## amorphous InGaZnO4 of low density (4.75 g/cm³), O atom (bonded to 3 In and 1 Zn; to 1 In, 1 Ga and 1 Zn without the defect; 3.32 Å from the defect) at interstitial H (charge -1; as a hydroxyl; nearest metals Zn at 2.6 Å, Zn at 2.7 Å, In at 3.0 Å, Ga at 3.5 Å and In at 3.8 Å)
r2SCAN results
remark: not checked against measurements; a learned potential made the glass; the structure isn't a minimum in HSE06; metals trap two of the electrons, and in HSE06 such forms are almost never as stable as charge +1; includes a lasting rearrangement of the glass; without the cell's charged background, about 0.2 eV higher per unit of positive charge; with the core hole its sign may differ
initial-state O 1s binding-energy shift (relative to its element's mean in the defect-free film): -0.04 eV
initial-state O 1s binding-energy shift (relative to the same atom without the defect): -0.11 eV

## dissociation of adsorbed CH<sub>3</sub>NH into adsorbed CH<sub>3</sub> and NH on the (101) surface of θ-CuAl<sub>2</sub>, Al/Cu-terminated
harmonic transition-state theory on r2SCAN+rVV10//rev-vdW-DF2 results
remark: the same calculation in rev-vdW-DF2 missed its lab check on barriers
log10 of the forward rate constant in s⁻¹ (200 °C): -8.6
log10 of the forward rate constant in s⁻¹ (300 °C): -4.6
log10 of the forward rate constant in s⁻¹ (400 °C): -1.8
log10 of the backward rate constant in s⁻¹ (300 °C, per site at unit coverages): -9.4

## NH<sub>2</sub>/NH-terminated β-Si<sub>3</sub>N<sub>4</sub>(0001) (6.0 NH<sub>2</sub>/nm², 6.0 NH/nm²), etch step (*N)2(*NH)Si(OH) + HCl(g) → (*N)2(*NH)SiCl + H2O(g) (HCl replacing OH), computational cell spanning 1.50 nm² in the surface plane
RPBE//r2SCAN+rVV10 results
remark: not checked against measurements; a proton is already shared or passed in the adsorbed state
adsorption energy before reaction (negative if bound): -0.41 eV

## the reaction cyclo[CH2CH2CHCHCH]* → CpH* + H* on Al-terminated D023-ZrAl3(110)
harmonic transition-state theory on RPBE//rev-vdW-DF2 results
log10 of the forward rate constant in s⁻¹ (200 °C): 1.3
log10 of the forward rate constant in s⁻¹ (300 °C): 3.4
log10 of the forward rate constant in s⁻¹ (400 °C): 4.8
log10 of the backward rate constant in s⁻¹ (300 °C, per site at unit coverages): 5.4

## an O vacancy near the interface of Al2SiO5 on GaN(0001), 3.7 Å into the amorphous Al2SiO5 from interface 2, the N face, (000-1), of GaN against Al2SiO5, at a site bonded to 1 Al + 1 Si
TASK results
remark: one site in one model; one charge is only metastable; includes a wider rearrangement of the stack; not converged with the cell's size; a lower structure may be missing; the same calculation in HSE06 missed its lab check
transition level above valence band of GaN (+2/+1): 3.43 eV

## ordered Hf<sub>0.5</sub>Zr<sub>0.5</sub>O<sub>2</sub> (Pc), La substituting for Zr next to Y substituting for Hf (La<sub>Zr</sub>–Y<sub>Hf</sub>), polar orthorhombic phase, Hf and Zr in alternate (001) planes, charge -1, spin 1/2, about C1 symmetry, nucleus: O with 1 Hf at 2.06 Å, 1 O at 2.08 Å, 1 Zr at 2.13 Å and 1 La at 2.33 Å, with the most spin
HSE06 results
remark: this charge is never the stable one
principal ¹⁷O hyperfine value (smallest in size): 29.9 MHz
principal ¹⁷O hyperfine value (middle in size): 30.8 MHz
principal ¹⁷O hyperfine value (largest in size): -231 MHz
core-polarization part of the isotropic ¹⁷O hyperfine coupling: 74.7 MHz

## rutile SnO<sub>2</sub>, Nb substituting for Sn next to a Sn-site vacancy (Nb<sub>Sn</sub>–V<sub>Sn</sub>), -2 charge state, S = 1/2, symmetry close to C1
r2SCAN on HSE06 geometries results
net spin on all the Nb atoms: 0.00 electrons
net spin on all the O atoms: 1.02 electrons
net spin on all the Sn atoms: -0.02 electrons

## surface reaction NH<sub>2</sub>(a) → NH(a) + H(a) on Rh(211) at a pre-existing NH coverage of 9.4 nm⁻², 1.07 nm² of surface per periodic cell
rev-vdW-DF2 results
N-H distance in the transition state (breaking bond): 1.79 Å
magnitude of the transition state's imaginary frequency (rigid slab): 687 cm-1
net Bader charge on the adsorbate in the transition state: -0.46 e
zero-point correction to the forward barrier: -0.22 eV

## a single Bi adatom on bare GaN(10-10)
transition-state theory on rev-vdW-DF2 with r2SCAN+rVV10's prefactor results
remark: the same calculation in r2SCAN+rVV10 missed its lab check on barriers
rate per path of hopping in the easiest direction (25 °C): 4.2 s⁻¹
rate per path of hopping in the easiest direction (100 °C): 920 s⁻¹
rate per path of hopping in the easiest direction (250 °C): 420000 s⁻¹
rate per path of hopping in the easiest direction (400 °C): 1.3e+07 s⁻¹

## HI* → H* + I*, NiSi(111), Ni/Si-terminated, 6.0 I·nm⁻² pre-adsorbed, 1.16 nm² of surface per periodic cell
r2SCAN+rVV10//rev-vdW-DF2 results
remark: the same calculation in rev-vdW-DF2 missed its lab check on clean surfaces' barriers; an adsorbed state may be short-lived
activation barrier from the adsorbed reactant: 0.73 eV

## HfO2 (Pca21), Si on Hf's site next to Si on Hf's site, charge -1, spin 1/2, about C1 symmetry, nucleus: Si with 6 O at 1.79 to 1.87 Å, part of the defect, 3.12 Å from the atom with the most spin
HSE06 results
remark: this charge is never the stable one; the electron may be partly the host's own
net spin on the atom (in its Voronoi cell): 0.011 electrons
net s spin on the atom (in its PAW sphere): 0.004 electrons
net p spin on the atom (in its PAW sphere): 0.004 electrons
net d spin on the atom (in its PAW sphere): 0.002 electrons

## amorphous 2:1:1 indium-gallium-zinc oxide, Ga atom (bonded to 5 O; 3.91 Å from the defect) at an O vacancy holding one H (charge +1; as H on metal; the missing O was bonded to 3 In and 1 Zn; nearest metals In at 2.0 Å, Zn at 2.0 Å, In at 2.3 Å, In at 2.4 Å and Ga at 3.2 Å)
r2SCAN results
remark: such values missed their lab check; a learned potential made the glass
quadrupole coupling C_Q of ⁷¹Ga: 14.2 MHz
field-gradient asymmetry η: 0.49

## Au (Fm-3m), Ru on Au's site at the 1/2⟨110⟩ 60° dislocation, Burgers vector 1/2⟨110⟩, line along ⟨110⟩, glide plane (111), one defect per 8.7 Å of line
PBEsol results
distance from Ru to its nearest atom (in the bulk): 2.84 Å
Löwdin charge of Ru (in the bulk): -0.23 e

## α-cristobalite SiO<sub>2</sub>(101) surface with 4.9 single silanol groups per nm², C atom (in C5H14OSbSeSi; bonded to 3 H and C) of the adsorbed product of the step O-Sb(OEt)2* + Se(SiMe3)2 → O-Sb(OEt)(Se(SiMe3))* + SiMe3(OEt) (earlier: Sb(OEt)3 binds at O-H and loses OEt as EtOH), surface coverage 0.61 nm⁻²
HSE06 ΔSCF on r2SCAN+rVV10 geometries results
remark: not checked against measurements; the product may have lower forms; less sure, as electrons probably drifted into a level that the hole pulls down
core-level C 1s binding-energy shift (relative to C bonded to 3 H and C in gaseous Sb(OEt)3): -0.17 eV

## 2H-WS2 (P63/mmc) with Cl on 2.08% of the S sites (7.7×10²⁰ cm⁻³), bulk layered crystal, periodic array of neutral dopants, at the undoped r2SCAN+rVV10 lattice, site symmetry 3m, no spin-orbit coupling
r2SCAN on r2SCAN+rVV10 geometries results
remark: the same calculation in HSE06 missed its lab check; another form is close in energy, and other methods may prefer it; the band is ill-defined at some k-points; the sampled k-points may miss some valleys
optical effective mass of the electrons: 0.636 m_e
unscreened plasma energy: 1.29 eV

## amorphous Al2O3 with 7.2 OH per nm², C atom (in a molecule with no bond to the surface; bonded to H, N and 2 C; one of 2 alike) of intact adsorbed SiH3(NiPr2), coverage 0.90 per nm²
r2SCAN ΔSCF on r2SCAN+rVV10 geometries results
remark: its lab check passed, but had no case like this; one small patch, and a learned potential made the glass; the surface is metastable, as it has a lower form
core-level C 1s binding energy (from the vacuum level of the adsorbate-free surface, calibrated to one measured line): 290.91 eV

## a-HfO<sub>2</sub>/a-In<sub>3</sub>GaZn<sub>2</sub>O<sub>8</sub> stack, O atom (bonded to 4 Hf at 2.03 to 2.32 Å; 2.5 Å from the defect's centre; 3.3 Å into the amorphous HfO2 from the interface) at an O vacancy (charge 0; 4.4 Å into the amorphous HfO2 from the interface) in a stack
HSE06 ΔSCF results
remark: atoms' shifts narrowly missed their lab check; one small model of the interface
core-level O 1s binding-energy shift (relative to the mean line inside the amorphous HfO2 without the defect): 0.02 eV

## InN(000-1) surface with spectator H adatoms away from the reaction site, reaction CH3* + H* → CH4(g) (recombinative desorption) at two neighbouring top atoms (N-CH3 and N-H), θ(H) = 3/4, in-plane cell area 1.30 nm²
RPBE//r2SCAN+rVV10 results
remark: r2SCAN+rVV10 missed its lab check on barriers; a higher saddle may lie on the way; a spin crossing wasn't calculated; its electronic state is in doubt; the saddle covers only part of the step
activation barrier: 3.61 eV
reverse barrier (from the adsorbed products): 0.45 eV

## tantalum carbide (TaC) (Fm-3m), freestanding (111) thin film (t = 0.39 nm), conduction along [1-21] at 300 K, 3 layers of atoms, each face ending in tantalum
RPBE on rescaled r2SCAN geometries results
remark: not checked against measurements
ballistic conductance per width: 4.82 G₀/nm
ballistic conductance per cross-sectional area: 0.959 ×10¹⁵ S/m²
ratio to the bulk's ballistic conductance per area: 0.879
ratio to the bulk's conductivity (at the same constant relaxation time): 0.322

## wurtzite AlN (P63mc), Y on Al's site next to interstitial N, charge 0, spin 1/2, about Cs symmetry, nucleus: Al with 4 N at 1.79 to 1.88 Å, 1.79 Å from the atom with the most spin, mean of 2 alike
PBEsol on HSE06 geometries results
quadrupole coupling eQVzz/h of ²⁷Al: 5.32 MHz
net spin on the atom (in its Voronoi cell): 0.023 electrons

## oxidative attack of H<sub>2</sub>SO<sub>5</sub> on the Ge–Si bond of the GeH(SiH<sub>3</sub>)<sub>2</sub>–SiH<sub>3</sub> cluster model of SiGe in water, microsolvated by 3 additional waters, 1 M etchant with its components preassociated, oxidation in a single step
ωB97M-V/SMD//B3LYP-D4 results
remark: this method missed its lab check; the change with temperature is unreliable; probably too high, as this functional overestimates saddles with a long O-O bond; ωB97M-V's barriers for Ge and SiGe are far above those from measured etch rates
Gibbs energy barrier at 80 °C (largest rise from the reactants or any minimum reached first): 143.5 kJ/mol
log10 of the Eyring rate per bond in s⁻¹ (80 °C, 1 mol/L of preassociated etchant): -8.4
Gibbs energy barrier at 130 °C (largest rise from the reactants or any minimum reached first): 151.9 kJ/mol
log10 of the Eyring rate per bond in s⁻¹ (130 °C, 1 mol/L of preassociated etchant): -6.8

## amorphous InZnO_x (In/Zn = 2/1), In atom (bonded to 6 O at 2.12 to 2.37 Å), defect-free quenched configuration #4
r2SCAN results
remark: such values missed their lab check, which had only other elements; a learned potential made the glass
quadrupole coupling C_Q of ¹¹⁵In: 229 MHz
field-gradient asymmetry η: 0.49

## gaseous Zr(N(CH3)2)3Cl
ωB97X-D3(BJ) results
dipole moment: 3.39 D

## interstitial C near the a-Al<sub>2</sub>O<sub>3</sub>/a-InGaZnO<sub>4</sub> interface, 0.8 Å into the amorphous InGaZnO4 from interface 1, bonded to 1 Ga + 1 O at charge +2, Fermi level at the VBM of amorphous InGaZnO4, against graphite
HSE06 results
remark: one site in one model; not converged with the cell's size; not checked against measurements
formation energy (charge +2): -2.81 eV

## F-43m AlP containing 7.6×10²⁰ cm⁻³ of O_P defects (3.12% of P sites), without spin-orbit coupling, r2SCAN cell size and shape kept as before doping, periodically spaced neutral dopants, local point group 3m
HSE06 on r2SCAN geometries results
remark: not checked against measurements
calculated mean energy of the majority-spin impurity band in the gap (above the valence band edge): 1.48 eV
calculated bottom of the majority-spin impurity band in the gap (above the valence band edge): 1.26 eV
calculated top of the majority-spin impurity band in the gap (above the valence band edge): 1.52 eV
filling of the majority-spin impurity band in the gap: 100 %
share on O of the majority-spin impurity band in the gap: 12 %
share on O's neighbors of the majority-spin impurity band in the gap: 35 %

## gallium phosphide (GaP) (F-43m), primary Ga recoil, struck atom coordinated to 4 P, 144 atoms per cell, 0 K, momentum transfer along [-1 1 0.2], 43° off the direction to a bonded atom, Ga lying 3.8 Å downrange at a lateral offset of 0.5 Å
r2SCAN molecular dynamics results
remark: not checked against measurements; from the kinematics of one head-on collision with a free atom
minimum Xe ion energy to give the threshold recoil (for any lasting damage): 13.8 eV
minimum electron energy to give the threshold recoil (for any lasting damage): 306 keV

## tetragonal (P42/nmc) ZrO2 with Sc on 12.5% of the cation sites and compensating vacancies on 3.12% of the O sites, clamped to the polar phase's (111) plane at 0% biaxial strain, in its own lowest orientation, one quasi-random Zr28Sc4O62 cell
PBEsol results
remark: not checked against measurements
mean optical permittivity: 5.48

## thermal ALD of CoSi2 on Co/Si-terminated CoSi2(110) from Co(CO)3(NO), then Si2Cl6, then H2, doses: 10 Pa for 2 s then 100 Pa for 10 s then 100 Pa for 10 s, with 5 s purges
a mean-field microkinetic model on RPBE//rev-vdW-DF2 (worse than guessing on published processes) results
remark: this model missed its lab check; the model has no sink for the precursor's carbon, so any that stays limits growth; saturation is unsure, as dense layers rebuild the surface; no growth of CoSi2, with solid SiO2 favoured; that may be false, as this functional puts deposition too far uphill
net Co growth per cycle (400 °C): 0.12 atoms/nm²
net Si growth per cycle (400 °C): 0.00 atoms/nm²

## cadmium telluride (CdTe), Mo substituting for Cd (Mo<sub>Cd</sub>), net spin moment: 2 μB for charge +2, 3 μB for charge +1
r2SCAN results
remark: such energies were too low in their lab check
vertical emission energy if radiative (electron capture at charge +2): 0.50 eV
vertical photoionization energy (electron release from charge +1): 1.11 eV
vertical emission energy if radiative (hole capture at charge +1): 0.06 eV
vertical photoionization energy (hole release from charge +2): 0.67 eV

## amorphous InGaO_x (In/Ga = 1/2), O atom (bonded to 2 Ga; to 1 In and 2 Ga without the defect; 1.37 Å from the defect) at interstitial H (charge -1; as a hydroxyl; nearest metals Ga at 2.4 Å, Ga at 2.4 Å, Ga at 2.5 Å, Ga at 2.7 Å and In at 2.9 Å)
r2SCAN results
remark: not checked against measurements; a learned potential made the glass; metals trap two of the electrons, and in HSE06 such forms are almost never as stable as charge +1; includes a lasting rearrangement of the glass; without the cell's charged background, about 0.2 eV higher per unit of positive charge; with the core hole its sign may differ
initial-state O 1s binding-energy shift (relative to its element's mean in the defect-free film): 0.14 eV
initial-state O 1s binding-energy shift (relative to the same atom without the defect): 0.24 eV

## gaseous InC6H16NO in the saturated vapor over solid In2(dmae)2(Me)4, molecular crystal, space group Pna21
r2SCAN-D4//rev-vdW-DF2 results
remark: the same calculation in rev-vdW-DF2 missed its lab check on differences between like compounds; melting and decomposition are ignored; this method overstates metal-organics' vapor pressures, on average over tenfold
mole fraction (at the temperature where the vapor pressure is 1 Torr): 1.7e-05

## pre-reaction complex of the gas-phase ligand exchange NbHF<sub>4</sub> + AlH<sub>3</sub> → NbH<sub>2</sub>F<sub>3</sub> + AlH<sub>2</sub>F, total electron spin 0
ωB97M-V//ωB97X-D3(BJ) results
remark: not checked against measurements
enthalpy at 298 K relative to the separated reactants: -92.1 kJ/mol